First-principles data

Crystal & Symmetry & Case & Method & Volume [Å³/atom] \\
\hline
Al5N3PAs & R3m & at 10 GPa & PBEsol & 12.8 \\
Pt2Mg3 & P-3m1 & - & r2SCAN+SOC & 18.3 \\